Q: What does DFT (PBEsol) give for Te substituting for S (next to 1 Sb) in a sheet of SbS2 (1 in 20) (remark: doubtful)?
A: The conduction band minimum below the vacuum level is 3.60 eV.

Q: What does evGW0@r2SCAN give for Cs2Sr2AsBi (P4mm)?
A: The calculated largest spacing between adjacent energy levels near the Fermi level is 1.673 eV and the calculated ε(lowest unoccupied) − ε(highest occupied) is 1.673 eV.

Task: estimate the optB86b-vdW result for ScZrNi₂ (Fm3̄m).
Answer: DOS near EF (about ±0.2 eV) 0.905 states/eV per atom and ⟨vF⟩ 3.697 10⁵ m/s

Q: What does vdW-DF3-opt2 give for a neutral Se-on-Pt antisite (SePt) (site 1 of 3) in Pt₅Se₈Te₂ (P3̄m1) (45-atom cell, chemical potentials of the pure elements) (remark: doubtful: it includes the strain energy of another functional's geometry)?
A: The energy of formation is 1.14 eV.

Q: What does DFT (PBEsol) give for a Gd substitutional on La (GdLa) in La₂Cu₂O₅ (Pbam) (1 out of 8)?
A: The energy of substitution is 0.21 eV.

Task: estimate the DFT (PBEsol) result for a neutral Zn vacancy (4-fold site) in Sr2Zn3InAl4 (P-4m2) (30-atom cell, from the pure elements).
Answer: energy of formation 1.22 eV

Q: What does DFT (PBEsol) give for alpha-Cu3V2O8 (P-1)?
A: The DOS near EF (about ±0.4 eV) is 0.319 states/eV per atom, the spin polarization near the Fermi level is -37.34 % and the largest single-site spin moment (m_max) is 0.505 μ_B.

Q: What does HSEsol give for SrLa₃Zn₂ (P4/mmm)?
A: The calculated energy band gap is 0.00 eV.

Task: estimate the GAM result for the (010) surface of K3Na2I5 (Immm) (10.3 Å film).
Answer: conduction band minimum below the vacuum level 1.95 eV

Task: estimate the DFT (r2SCAN) result for Rb substituting for K in Cs5KBi2 (P-6m2) (1 in 4).
Answer: unit-cell edge length a 6.595 Å, lattice parameter c 12.04 Å, average distance from the dopant site to its 3 nearest neighbors 3.859 Å and relative variation of the volume per atom 0.546 %

Task: estimate the LAK result for an Au substitutional on Ge (AuGe) in Sn₄GeTe₅ (I4) (1 out of 4).
Answer: calculated largest spacing between adjacent energy levels near the Fermi level 0.265 eV and calculated ε(lowest unoccupied) − ε(highest occupied) 0.000 eV

Task: estimate the DFT (r2SCAN) result for a neutral In vacancy (11-fold site) in BaPt4In6 (P-6m2) (33-atom cell).
Answer: average nearest-neighbor outward relaxation at the defect site -0.042 Å and largest displacement of a host atom 0.179 Å

Task: estimate the DFT (PBEsol) result for Mn₂ZnGa (Fm3̄m).
Answer: enthalpy of formation -0.01 eV per atom

Q: What does HSE06+D3(BJ) give for CuNCO (P21/m)?
A: The calculated energy band gap is 3.15 eV.

Task: estimate the AM05 result for a neutral vacant Al site (VAl) (site 1 of 2) in Ga₄Al₂PAs₅ (Pm) (cell size N_atoms = 24).
Answer: calculated largest spacing between adjacent energy levels near the Fermi level 0.635 eV and calculated ε(lowest unoccupied) − ε(highest occupied) 0.000 eV

Task: estimate the PBEsol+DMFT result for CoAg4Cu3 (P3m1) (remark: doubtful: the result may have an error that comes from the set-up or the analysis).
Answer: largest persistent d-electron local moment in the paramagnet 1.428 μ_B and maximum instantaneous local moment of a d shell 1.768 μ_B